amorphous InGaZnO4 (cooled at 270 K/ps), O atom (bonded to 1 In, 1 Ga and 1 Zn; 2.97 Å from the defect) at interstitial H (charge +1; as a hydroxyl; nearest metals Zn at 2.5 Å, Ga at 2.6 Å, In at 2.6 Å, Zn at 2.9 Å and In at 3.1 Å) / DFT (r2SCAN) (remark: such values missed their lab check; a learned potential made the glass) / C_Q(¹⁷O): -3.73 MHz / η$_{Q}$: 0.78